Relaxed structures from a DFT study of the reaction GaCl2* → GaCl* + Cl* (decomposition of an adsorbed fragment; the group's Cl moves to a surface Ge atom that is two bonds from its site, and its Ga atom bonds to a surface Ge atom that is two bonds from its site) at the two atoms of one dimer (Ge-GaCl2 and Ge-Cl) on otherwise clean Ge(001)-2×1

They can include metastable forms and reference structures, such as a clean host or a free molecule. Learned potentials proposed many of the starting structures, and made any amorphous part.

A slab (Cl3GaGe112H32), relaxed in r2SCAN+rVV10 with the first 64 atoms held:
148
Lattice="16.001 0 0 0 16.001 0 0 0 25" pbc="T T F"
H 2 0.829 6
H 6 0.829 6
H 10.001 0.829 6
H 14.001 0.829 6
H 2 3.171 6
H 6 3.171 6
H 10.001 3.171 6
H 14.001 3.171 6
H 2 4.829 6
H 6 4.829 6
H 10.001 4.829 6
H 14.001 4.829 6
H 2 7.171 6
H 6 7.171 6
H 10.001 7.171 6
H 14.001 7.171 6
H 2 8.83 6
H 6 8.83 6
H 10.001 8.83 6
H 14.001 8.83 6
H 2 11.172 6
H 6 11.172 6
H 10.001 11.172 6
H 14.001 11.172 6
H 2 12.83 6
H 6 12.83 6
H 10.001 12.83 6
H 14.001 12.83 6
H 2 15.172 6
H 6 15.172 6
H 10.001 15.172 6
H 14.001 15.172 6
Ge 2 2 7
Ge 6 2 7
Ge 10.001 2 7
Ge 14.001 2 7
Ge 2 6 7
Ge 6 6 7
Ge 10.001 6 7
Ge 14.001 6 7
Ge 2 10.001 7
Ge 6 10.001 7
Ge 10.001 10.001 7
Ge 14.001 10.001 7
Ge 2 14.001 7
Ge 6 14.001 7
Ge 10.001 14.001 7
Ge 14.001 14.001 7
Ge 0 2 8.414
Ge 4 2 8.414
Ge 8.001 2 8.414
Ge 12.001 2 8.414
Ge 0 6 8.414
Ge 4 6 8.414
Ge 8.001 6 8.414
Ge 12.001 6 8.414
Ge 0 10.001 8.414
Ge 4 10.001 8.414
Ge 8.001 10.001 8.414
Ge 12.001 10.001 8.414
Ge 0 14.001 8.414
Ge 4 14.001 8.414
Ge 8.001 14.001 8.414
Ge 12.001 14.001 8.414
Ge 4.013 0.001 9.831
Ge 7.941 0.002 9.833
Ge 12.002 0.001 9.836
Ge 15.932 0.001 9.826
Ge 4.052 3.995 9.817
Ge 7.986 3.996 9.817
Ge 12.072 3.993 9.816
Ge 15.987 3.999 9.823
Ge 4.008 8.003 9.82
Ge 7.958 8.001 9.822
Ge 12.04 8.008 9.811
Ge 15.943 8.002 9.826
Ge 4.053 12.002 9.823
Ge 7.983 12.002 9.822
Ge 12.056 11.999 9.83
Ge 15.982 12 9.828
Ge 2.028 3.996 11.147
Ge 10.036 3.974 11.12
Ge 10.006 8.013 11.124
Ge 1.963 15.998 11.147
Ge 9.96 0.014 11.181
Ge 1.97 7.997 11.152
Ge 2.025 11.996 11.151
Ge 10.017 12 11.154
Ge 5.974 0.008 11.341
Ge 13.964 0.004 11.337
Ge 6.021 3.979 11.308
Ge 14.034 3.998 11.329
Ge 5.977 8.005 11.304
Ge 13.979 8.002 11.338
Ge 6.024 12.015 11.322
Ge 14.025 11.999 11.338
Ge 10.107 5.991 12.438
Ge 1.992 1.997 12.537
Ge 2.009 5.993 12.539
Ge 1.996 9.996 12.544
Ge 10.027 9.998 12.531
Ge 1.995 13.998 12.538
Ge 9.975 2.019 12.576
Ge 10.003 13.994 12.554
Ge 5.966 5.994 12.73
Ge 6.001 2.008 12.813
Ge 13.986 2.004 12.801
Ge 14.009 5.995 12.792
Ge 5.957 10.005 12.765
Ge 13.995 10.003 12.808
Ge 5.992 14.006 12.799
Ge 13.997 14.002 12.797
Ge 8.146 6.012 13.87
Ge 0.079 1.874 14.132
Ge 3.905 2.138 14.133
Ge 11.908 5.829 14.101
Ge 3.918 5.869 14.129
Ge 0.095 6.13 14.135
Ge 0.087 9.862 14.145
Ge 8.06 10.021 14.072
Ge 3.902 10.133 14.142
Ge 11.887 10.135 14.13
Ge 3.904 13.876 14.135
Ge 11.915 13.883 14.15
Ge 0.083 14.128 14.135
Ge 8.076 14.167 14.146
Ge 8.083 1.917 14.176
Ge 11.904 2.162 14.152
Ge 3.007 0.008 14.918
Ge 11.007 0.022 14.916
Ge 0.993 4 14.92
Ge 3.036 7.995 14.944
Ge 0.985 11.998 14.921
Ge 9.041 12.083 14.968
Ge 8.957 4.044 15.109
Ge 8.847 7.984 15.201
Ge 11.375 7.968 15.211
Ge 0.617 0.002 15.745
Ge 8.625 0.027 15.752
Ge 3.388 4.006 15.756
Ge 11.432 4.029 15.809
Ge 0.628 7.991 15.771
Ge 3.377 12.007 15.755
Ge 11.428 12 15.773
Ga 7.488 6.964 16.882
Cl 7.825 4.74 17.313
Cl 11.984 7.944 17.317
Cl 5.489 7.367 17.574

A slab (Cl3GaGe112H32), relaxed in r2SCAN+rVV10 with the first 64 atoms held:
148
Lattice="16.001 0 0 0 16.001 0 0 0 25" pbc="T T F"
H 2 0.829 6
H 6 0.829 6
H 10.001 0.829 6
H 14.001 0.829 6
H 2 3.171 6
H 6 3.171 6
H 10.001 3.171 6
H 14.001 3.171 6
H 2 4.829 6
H 6 4.829 6
H 10.001 4.829 6
H 14.001 4.829 6
H 2 7.171 6
H 6 7.171 6
H 10.001 7.171 6
H 14.001 7.171 6
H 2 8.83 6
H 6 8.83 6
H 10.001 8.83 6
H 14.001 8.83 6
H 2 11.172 6
H 6 11.172 6
H 10.001 11.172 6
H 14.001 11.172 6
H 2 12.83 6
H 6 12.83 6
H 10.001 12.83 6
H 14.001 12.83 6
H 2 15.172 6
H 6 15.172 6
H 10.001 15.172 6
H 14.001 15.172 6
Ge 2 2 7
Ge 6 2 7
Ge 10.001 2 7
Ge 14.001 2 7
Ge 2 6 7
Ge 6 6 7
Ge 10.001 6 7
Ge 14.001 6 7
Ge 2 10.001 7
Ge 6 10.001 7
Ge 10.001 10.001 7
Ge 14.001 10.001 7
Ge 2 14.001 7
Ge 6 14.001 7
Ge 10.001 14.001 7
Ge 14.001 14.001 7
Ge 0 2 8.414
Ge 4 2 8.414
Ge 8.001 2 8.414
Ge 12.001 2 8.414
Ge 0 6 8.414
Ge 4 6 8.414
Ge 8.001 6 8.414
Ge 12.001 6 8.414
Ge 0 10.001 8.414
Ge 4 10.001 8.414
Ge 8.001 10.001 8.414
Ge 12.001 10.001 8.414
Ge 0 14.001 8.414
Ge 4 14.001 8.414
Ge 8.001 14.001 8.414
Ge 12.001 14.001 8.414
Ge 4.064 0 9.824
Ge 7.992 0 9.828
Ge 12.064 0 9.826
Ge 15.99 0 9.827
Ge 4.014 3.999 9.823
Ge 7.942 3.999 9.824
Ge 12.018 3.997 9.821
Ge 15.944 4 9.824
Ge 4.06 8 9.825
Ge 7.976 8.001 9.82
Ge 12.049 8 9.821
Ge 15.991 8.001 9.827
Ge 4.014 12.002 9.823
Ge 7.942 12.002 9.824
Ge 12.019 12.004 9.82
Ge 15.944 12.001 9.824
Ge 2.034 0.001 11.148
Ge 1.971 4.001 11.148
Ge 9.979 3.995 11.14
Ge 10.016 8 11.139
Ge 1.971 12 11.148
Ge 9.981 12.003 11.138
Ge 10.038 -0.001 11.155
Ge 2.032 8.001 11.152
Ge 6.03 0 11.329
Ge 14.031 0.001 11.333
Ge 5.97 4 11.326
Ge 13.974 3.995 11.327
Ge 6.024 8.001 11.333
Ge 14.019 8.002 11.319
Ge 5.97 12.002 11.326
Ge 13.973 12.007 11.327
Ge 2.002 2.001 12.537
Ge 9.998 2.002 12.545
Ge 2.002 6 12.541
Ge 9.966 5.994 12.505
Ge 2.003 10.002 12.542
Ge 9.966 10.006 12.506
Ge 2.003 14 12.536
Ge 9.998 13.994 12.541
Ge 5.995 2 12.788
Ge 14.006 2.001 12.797
Ge 6.001 5.992 12.789
Ge 14.022 6.005 12.78
Ge 6.001 10.01 12.788
Ge 14.021 9.998 12.779
Ge 5.997 14.002 12.789
Ge 14.007 14.002 12.798
Ge 3.913 1.874 14.132
Ge 11.919 1.856 14.14
Ge 0.092 2.129 14.134
Ge 8.077 2.131 14.134
Ge 0.095 5.869 14.143
Ge 8.104 5.879 14.09
Ge 11.899 5.998 14.07
Ge 3.919 6.131 14.133
Ge 3.921 9.874 14.133
Ge 11.898 10.008 14.071
Ge 0.094 10.128 14.143
Ge 8.103 10.124 14.089
Ge 0.093 13.868 14.135
Ge 8.081 13.871 14.131
Ge 3.913 14.13 14.132
Ge 11.918 14.151 14.138
Ge 8.981 0.002 14.916
Ge 10.936 3.935 14.94
Ge 3.019 4.005 14.925
Ge 0.998 7.999 14.933
Ge 3.019 11.999 14.926
Ge 10.936 12.073 14.94
Ge 0.992 15.999 14.918
Ge 8.605 8.002 15.233
Ge 11.119 8.003 15.292
Ge 3.382 0.002 15.745
Ge 8.555 4.02 15.747
Ge 8.554 11.983 15.747
Ge 11.371 0.003 15.753
Ge 0.624 3.996 15.756
Ge 3.398 8.002 15.756
Ge 0.624 12.002 15.756
Ga 7.365 8.004 17.293
Cl 11.891 8.001 17.34
Cl 6.51 9.787 18.131
Cl 6.558 6.224 18.181

A slab (Cl3GaGe112H32), relaxed in r2SCAN+rVV10 with the first 64 atoms held:
148
Lattice="16.001 0 0 0 16.001 0 0 0 27.5" pbc="T T F"
H 2 0.829 6
H 6 0.829 6
H 10.001 0.829 6
H 14.001 0.829 6
H 2 3.171 6
H 6 3.171 6
H 10.001 3.171 6
H 14.001 3.171 6
H 2 4.829 6
H 6 4.829 6
H 10.001 4.829 6
H 14.001 4.829 6
H 2 7.171 6
H 6 7.171 6
H 10.001 7.171 6
H 14.001 7.171 6
H 2 8.83 6
H 6 8.83 6
H 10.001 8.83 6
H 14.001 8.83 6
H 2 11.172 6
H 6 11.172 6
H 10.001 11.172 6
H 14.001 11.172 6
H 2 12.83 6
H 6 12.83 6
H 10.001 12.83 6
H 14.001 12.83 6
H 2 15.172 6
H 6 15.172 6
H 10.001 15.172 6
H 14.001 15.172 6
Ge 2 2 7
Ge 6 2 7
Ge 10.001 2 7
Ge 14.001 2 7
Ge 2 6 7
Ge 6 6 7
Ge 10.001 6 7
Ge 14.001 6 7
Ge 2 10.001 7
Ge 6 10.001 7
Ge 10.001 10.001 7
Ge 14.001 10.001 7
Ge 2 14.001 7
Ge 6 14.001 7
Ge 10.001 14.001 7
Ge 14.001 14.001 7
Ge 0 2 8.414
Ge 4 2 8.414
Ge 8.001 2 8.414
Ge 12.001 2 8.414
Ge 0 6 8.414
Ge 4 6 8.414
Ge 8.001 6 8.414
Ge 12.001 6 8.414
Ge 0 10.001 8.414
Ge 4 10.001 8.414
Ge 8.001 10.001 8.414
Ge 12.001 10.001 8.414
Ge 0 14.001 8.414
Ge 4 14.001 8.414
Ge 8.001 14.001 8.414
Ge 12.001 14.001 8.414
Ge 4.014 0.001 9.831
Ge 7.941 0.002 9.832
Ge 12.002 0.001 9.836
Ge 15.932 0.001 9.826
Ge 4.052 3.995 9.817
Ge 7.986 3.996 9.816
Ge 12.072 3.993 9.816
Ge 15.987 3.999 9.823
Ge 4.008 8.003 9.819
Ge 7.958 8.001 9.822
Ge 12.04 8.008 9.811
Ge 15.943 8.001 9.826
Ge 4.053 12.002 9.823
Ge 7.984 12.002 9.822
Ge 12.056 11.999 9.83
Ge 15.981 12.001 9.827
Ge 1.964 -0.001 11.146
Ge 2.028 3.998 11.146
Ge 10.036 3.975 11.119
Ge 10.006 8.014 11.124
Ge 9.96 0.015 11.18
Ge 1.971 7.997 11.152
Ge 2.025 11.998 11.15
Ge 10.018 12 11.154
Ge 5.974 0.008 11.34
Ge 13.964 0.004 11.337
Ge 6.021 3.979 11.307
Ge 14.034 3.998 11.329
Ge 5.977 8.005 11.303
Ge 13.979 8.002 11.338
Ge 6.024 12.015 11.321
Ge 14.025 11.998 11.338
Ge 10.107 5.991 12.438
Ge 1.992 1.999 12.537
Ge 2.009 5.994 12.539
Ge 1.996 9.998 12.542
Ge 10.028 9.998 12.531
Ge 1.995 14 12.538
Ge 9.975 2.02 12.575
Ge 10.003 13.995 12.554
Ge 5.965 5.993 12.729
Ge 6.001 2.007 12.813
Ge 13.985 2.004 12.801
Ge 14.009 5.994 12.792
Ge 5.957 10.004 12.764
Ge 13.995 10.003 12.809
Ge 5.992 14.005 12.799
Ge 13.997 14.002 12.797
Ge 8.146 6.009 13.868
Ge 0.079 1.873 14.133
Ge 3.905 2.136 14.132
Ge 11.907 5.829 14.102
Ge 3.919 5.864 14.13
Ge 0.096 6.128 14.135
Ge 0.088 9.861 14.144
Ge 8.058 10.021 14.072
Ge 3.901 10.131 14.14
Ge 11.887 10.134 14.132
Ge 3.906 13.873 14.135
Ge 0.084 14.127 14.135
Ge 8.077 14.167 14.146
Ge 8.083 1.917 14.175
Ge 11.903 2.161 14.152
Ge 11.915 13.882 14.151
Ge 3.007 0.005 14.917
Ge 11.005 0.021 14.915
Ge 0.991 3.998 14.923
Ge 3.035 7.992 14.941
Ge 0.985 11.996 14.921
Ge 9.041 12.082 14.969
Ge 8.957 4.043 15.11
Ge 8.845 7.982 15.197
Ge 11.372 7.967 15.212
Ge 0.618 0 15.744
Ge 8.625 0.027 15.753
Ge 3.389 4.002 15.758
Ge 11.432 4.028 15.809
Ge 0.629 7.99 15.768
Ge 3.378 12.004 15.754
Ge 11.428 11.999 15.775
Ga 7.492 6.962 16.885
Cl 7.827 4.737 17.311
Cl 11.97 7.943 17.322
Cl 5.5 7.368 17.592

A slab (Cl3GaGe112H32), relaxed in r2SCAN+rVV10 with the first 64 atoms held:
148
Lattice="16.001 0 0 0 16.001 0 0 0 27.5" pbc="T T F"
H 2 0.829 6
H 6 0.829 6
H 10.001 0.829 6
H 14.001 0.829 6
H 2 3.171 6
H 6 3.171 6
H 10.001 3.171 6
H 14.001 3.171 6
H 2 4.829 6
H 6 4.829 6
H 10.001 4.829 6
H 14.001 4.829 6
H 2 7.171 6
H 6 7.171 6
H 10.001 7.171 6
H 14.001 7.171 6
H 2 8.83 6
H 6 8.83 6
H 10.001 8.83 6
H 14.001 8.83 6
H 2 11.172 6
H 6 11.172 6
H 10.001 11.172 6
H 14.001 11.172 6
H 2 12.83 6
H 6 12.83 6
H 10.001 12.83 6
H 14.001 12.83 6
H 2 15.172 6
H 6 15.172 6
H 10.001 15.172 6
H 14.001 15.172 6
Ge 2 2 7
Ge 6 2 7
Ge 10.001 2 7
Ge 14.001 2 7
Ge 2 6 7
Ge 6 6 7
Ge 10.001 6 7
Ge 14.001 6 7
Ge 2 10.001 7
Ge 6 10.001 7
Ge 10.001 10.001 7
Ge 14.001 10.001 7
Ge 2 14.001 7
Ge 6 14.001 7
Ge 10.001 14.001 7
Ge 14.001 14.001 7
Ge 0 2 8.414
Ge 4 2 8.414
Ge 8.001 2 8.414
Ge 12.001 2 8.414
Ge 0 6 8.414
Ge 4 6 8.414
Ge 8.001 6 8.414
Ge 12.001 6 8.414
Ge 0 10.001 8.414
Ge 4 10.001 8.414
Ge 8.001 10.001 8.414
Ge 12.001 10.001 8.414
Ge 0 14.001 8.414
Ge 4 14.001 8.414
Ge 8.001 14.001 8.414
Ge 12.001 14.001 8.414
Ge 15.94 -0.001 9.822
Ge 4.048 4.004 9.82
Ge 7.974 3.999 9.824
Ge 12.046 4.002 9.838
Ge 15.983 4.002 9.824
Ge 4.015 7.994 9.825
Ge 7.964 8 9.833
Ge 12.044 7.99 9.81
Ge 15.949 7.997 9.824
Ge 4.038 12.003 9.808
Ge 7.969 12.017 9.83
Ge 12.061 12.024 9.833
Ge 15.989 12 9.816
Ge 4.017 15.995 9.83
Ge 7.947 15.998 9.83
Ge 12.019 15.992 9.828
Ge 1.969 0.004 11.146
Ge 10.021 7.979 11.127
Ge 2.022 11.997 11.146
Ge 9.979 0 11.16
Ge 2.025 4.009 11.151
Ge 9.999 4.055 11.161
Ge 1.974 8.001 11.153
Ge 10.015 12.026 11.154
Ge 6.012 4.012 11.32
Ge 14.027 4.012 11.327
Ge 5.979 7.982 11.318
Ge 13.987 7.984 11.327
Ge 5.994 11.983 11.302
Ge 14.041 11.978 11.319
Ge 5.985 15.986 11.34
Ge 13.975 15.997 11.331
Ge 10.125 10.002 12.444
Ge 1.998 2.004 12.535
Ge 10.015 2.012 12.507
Ge 2.022 10.003 12.542
Ge 1.982 14.003 12.527
Ge 1.997 6.004 12.552
Ge 10.002 6.028 12.578
Ge 5.981 9.988 12.75
Ge 9.953 14.063 12.659
Ge 5.954 2.004 12.766
Ge 14.012 2.006 12.776
Ge 5.995 5.998 12.809
Ge 13.976 5.995 12.809
Ge 14.014 9.983 12.78
Ge 5.942 13.961 12.791
Ge 14.018 13.977 12.771
Ge 8.174 9.934 13.843
Ge 8.066 2.043 14.041
Ge 0.087 1.88 14.124
Ge 3.898 2.138 14.143
Ge 11.921 2.176 14.097
Ge 3.911 5.869 14.146
Ge 11.883 5.85 14.139
Ge 8.092 5.985 14.144
Ge 0.072 6.138 14.137
Ge 0.093 9.859 14.122
Ge 3.926 10.128 14.144
Ge 11.928 10.096 14.091
Ge 11.963 13.734 14.141
Ge 3.872 13.853 14.138
Ge 0.081 14.121 14.127
Ge 7.957 13.737 14.25
Ge 3.003 -0.001 14.91
Ge 0.983 4.012 14.919
Ge 3.025 8.002 14.938
Ge 0.979 11.988 14.906
Ge 8.834 15.902 14.9
Ge 11.313 15.946 14.89
Ge 11.298 7.995 15.199
Ge 8.786 8.048 15.348
Ge 8.926 3.98 15.355
Ge 8.9 11.738 15.405
Ge 0.611 0.001 15.734
Ge 3.376 4.004 15.768
Ge 11.468 3.988 15.809
Ge 0.621 8.003 15.761
Ge 11.459 11.893 15.773
Ge 3.366 11.987 15.766
Ga 7.89 9.892 16.77
Cl 7.863 3.89 17.279
Cl 12.038 8.078 17.267
Cl 5.777 9.744 17.31

A slab (Cl3GaGe112H32), relaxed in r2SCAN+rVV10 with the first 64 atoms held:
148
Lattice="16.001 0 0 0 16.001 0 0 0 27.5" pbc="T T F"
H 2 0.829 6
H 6 0.829 6
H 10.001 0.829 6
H 14.001 0.829 6
H 2 3.171 6
H 6 3.171 6
H 10.001 3.171 6
H 14.001 3.171 6
H 2 4.829 6
H 6 4.829 6
H 10.001 4.829 6
H 14.001 4.829 6
H 2 7.171 6
H 6 7.171 6
H 10.001 7.171 6
H 14.001 7.171 6
H 2 8.83 6
H 6 8.83 6
H 10.001 8.83 6
H 14.001 8.83 6
H 2 11.172 6
H 6 11.172 6
H 10.001 11.172 6
H 14.001 11.172 6
H 2 12.83 6
H 6 12.83 6
H 10.001 12.83 6
H 14.001 12.83 6
H 2 15.172 6
H 6 15.172 6
H 10.001 15.172 6
H 14.001 15.172 6
Ge 2 2 7
Ge 6 2 7
Ge 10.001 2 7
Ge 14.001 2 7
Ge 2 6 7
Ge 6 6 7
Ge 10.001 6 7
Ge 14.001 6 7
Ge 2 10.001 7
Ge 6 10.001 7
Ge 10.001 10.001 7
Ge 14.001 10.001 7
Ge 2 14.001 7
Ge 6 14.001 7
Ge 10.001 14.001 7
Ge 14.001 14.001 7
Ge 0 2 8.414
Ge 4 2 8.414
Ge 8.001 2 8.414
Ge 12.001 2 8.414
Ge 0 6 8.414
Ge 4 6 8.414
Ge 8.001 6 8.414
Ge 12.001 6 8.414
Ge 0 10.001 8.414
Ge 4 10.001 8.414
Ge 8.001 10.001 8.414
Ge 12.001 10.001 8.414
Ge 0 14.001 8.414
Ge 4 14.001 8.414
Ge 8.001 14.001 8.414
Ge 12.001 14.001 8.414
Ge 4.023 -0.001 9.843
Ge 7.955 -0.001 9.836
Ge 15.929 0 9.832
Ge 4.057 4.006 9.835
Ge 7.987 3.997 9.817
Ge 12.025 4 9.825
Ge 15.965 4.001 9.828
Ge 4.046 7.996 9.809
Ge 7.979 8 9.828
Ge 12.027 7.994 9.809
Ge 15.954 7.998 9.822
Ge 4.052 12.002 9.821
Ge 7.99 12.006 9.81
Ge 12.047 12.009 9.809
Ge 15.974 12.003 9.822
Ge 12 15.996 9.833
Ge 2.004 8 11.119
Ge 2.012 12.011 11.146
Ge 10.023 12.026 11.134
Ge 1.96 0.006 11.157
Ge 2.007 4.001 11.153
Ge 10.001 3.999 11.169
Ge 10.016 7.975 11.156
Ge 9.975 15.998 11.189
Ge 13.959 0.002 11.337
Ge 6.038 3.983 11.326
Ge 13.998 3.978 11.317
Ge 5.999 7.985 11.314
Ge 13.984 7.987 11.314
Ge 6.028 12.031 11.299
Ge 14.012 12.024 11.309
Ge 5.991 0.004 11.351
Ge 2.069 6.028 12.535
Ge 2.084 9.984 12.515
Ge 10.143 10.013 12.455
Ge 2.004 2.007 12.564
Ge 9.975 2.003 12.557
Ge 10.006 5.998 12.558
Ge 2 14.002 12.557
Ge 9.971 13.983 12.573
Ge 6.006 10.022 12.711
Ge 13.938 10.01 12.733
Ge 6.049 2 12.82
Ge 13.938 1.998 12.81
Ge 6.033 5.983 12.78
Ge 13.888 5.981 12.762
Ge 6.035 13.997 12.812
Ge 13.946 14 12.8
Ge 8.165 9.986 13.865
Ge 0.04 10.049 14.037
Ge 0.046 1.841 14.131
Ge 3.945 2.127 14.137
Ge 3.957 5.833 14.113
Ge 0.008 5.925 14.05
Ge 8.109 5.951 14.125
Ge 3.964 10.16 14.101
Ge 11.917 10.161 14.136
Ge 3.936 13.881 14.128
Ge 0.048 14.152 14.131
Ge 8.133 1.916 14.16
Ge 11.866 2.167 14.173
Ge 11.845 5.833 14.166
Ge 11.873 13.85 14.168
Ge 8.105 14.105 14.191
Ge 3.026 0.004 14.922
Ge 10.976 0.005 14.905
Ge 1.086 3.896 14.929
Ge 0.963 7.981 14.881
Ge 1.085 12.088 14.922
Ge 3.477 7.999 15.178
Ge 11.306 8.022 15.177
Ge 8.883 11.957 15.191
Ge 8.762 8.044 15.285
Ge 8.873 3.953 15.361
Ge 8.611 0.015 15.746
Ge 0.63 15.996 15.744
Ge 3.459 3.998 15.777
Ge 3.46 12.001 15.755
Ge 11.433 11.971 15.813
Ge 11.415 4.005 15.87
Ga 8.316 10.04 16.769
Cl 7.794 3.995 17.283
Cl 3.854 8.042 17.333
Cl 11.973 8.075 17.279

A slab (Cl3GaGe112H32), relaxed in r2SCAN+rVV10 with the first 64 atoms held:
148
Lattice="16.001 0 0 0 16.001 0 0 0 27.5" pbc="T T F"
H 2 0.829 6
H 6 0.829 6
H 10.001 0.829 6
H 14.001 0.829 6
H 2 3.171 6
H 6 3.171 6
H 10.001 3.171 6
H 14.001 3.171 6
H 2 4.829 6
H 6 4.829 6
H 10.001 4.829 6
H 14.001 4.829 6
H 2 7.171 6
H 6 7.171 6
H 10.001 7.171 6
H 14.001 7.171 6
H 2 8.83 6
H 6 8.83 6
H 10.001 8.83 6
H 14.001 8.83 6
H 2 11.172 6
H 6 11.172 6
H 10.001 11.172 6
H 14.001 11.172 6
H 2 12.83 6
H 6 12.83 6
H 10.001 12.83 6
H 14.001 12.83 6
H 2 15.172 6
H 6 15.172 6
H 10.001 15.172 6
H 14.001 15.172 6
Ge 2 2 7
Ge 6 2 7
Ge 10.001 2 7
Ge 14.001 2 7
Ge 2 6 7
Ge 6 6 7
Ge 10.001 6 7
Ge 14.001 6 7
Ge 2 10.001 7
Ge 6 10.001 7
Ge 10.001 10.001 7
Ge 14.001 10.001 7
Ge 2 14.001 7
Ge 6 14.001 7
Ge 10.001 14.001 7
Ge 14.001 14.001 7
Ge 0 2 8.414
Ge 4 2 8.414
Ge 8.001 2 8.414
Ge 12.001 2 8.414
Ge 0 6 8.414
Ge 4 6 8.414
Ge 8.001 6 8.414
Ge 12.001 6 8.414
Ge 0 10.001 8.414
Ge 4 10.001 8.414
Ge 8.001 10.001 8.414
Ge 12.001 10.001 8.414
Ge 0 14.001 8.414
Ge 4 14.001 8.414
Ge 8.001 14.001 8.414
Ge 12.001 14.001 8.414
Ge 7.939 -0.001 9.83
Ge 15.939 0.002 9.821
Ge 4.059 4.002 9.828
Ge 7.982 3.998 9.826
Ge 12.047 4.004 9.837
Ge 15.982 4.001 9.828
Ge 4.009 7.995 9.819
Ge 7.952 8 9.822
Ge 12.035 7.989 9.809
Ge 15.951 7.997 9.82
Ge 4.054 12.007 9.818
Ge 7.979 12.004 9.818
Ge 12.066 12.01 9.811
Ge 15.996 12.004 9.822
Ge 4.018 15.999 9.833
Ge 12.001 15.998 9.832
Ge 1.967 0.002 11.145
Ge 9.999 7.969 11.121
Ge 10.032 12.022 11.115
Ge 2.027 4.006 11.15
Ge 10.008 4.007 11.171
Ge 1.973 8.005 11.153
Ge 2.033 12.004 11.152
Ge 9.958 15.981 11.174
Ge 13.968 0.01 11.322
Ge 6.03 3.998 11.337
Ge 14.022 4.005 11.337
Ge 5.971 7.994 11.309
Ge 13.987 7.985 11.32
Ge 6.015 12.018 11.316
Ge 14.033 12.006 11.312
Ge 5.978 15.992 11.349
Ge 10.113 9.997 12.417
Ge 1.996 2.003 12.534
Ge 1.993 6.005 12.545
Ge 2.026 10.005 12.544
Ge 1.987 14.007 12.54
Ge 9.992 1.993 12.552
Ge 9.997 6.008 12.565
Ge 9.937 13.972 12.563
Ge 5.975 10.001 12.735
Ge 5.991 2.001 12.805
Ge 14 2.001 12.799
Ge 5.978 6.01 12.796
Ge 13.992 5.997 12.808
Ge 14.064 10 12.752
Ge 6.002 13.992 12.826
Ge 14.014 14.007 12.77
Ge 8.163 9.999 13.834
Ge 11.963 9.999 14.025
Ge 0.088 1.876 14.133
Ge 8.079 1.862 14.148
Ge 3.902 2.134 14.137
Ge 11.913 2.151 14.148
Ge 3.902 5.879 14.143
Ge 11.884 5.878 14.121
Ge 0.081 6.143 14.145
Ge 0.111 9.873 14.133
Ge 3.933 10.141 14.147
Ge 3.899 13.871 14.134
Ge 11.907 13.995 14.076
Ge 0.076 14.138 14.139
Ge 8.056 6.062 14.169
Ge 8.083 14.07 14.206
Ge 3.003 0 14.919
Ge 0.983 4.011 14.919
Ge 3.026 8.016 14.936
Ge 0.983 12.01 14.915
Ge 10.95 0.056 14.953
Ge 9.036 3.963 14.976
Ge 11.289 7.987 15.234
Ge 8.677 11.9 15.342
Ge 11.186 11.964 15.268
Ge 8.789 8.132 15.356
Ge 0.613 0.008 15.753
Ge 3.372 4.004 15.754
Ge 11.425 4.023 15.769
Ge 0.624 8.011 15.77
Ge 3.373 12.007 15.763
Ge 8.577 15.99 15.78
Ga 7.95 9.985 16.795
Cl 12.06 8.027 17.281
Cl 11.996 12.004 17.297
Cl 5.852 9.849 17.39
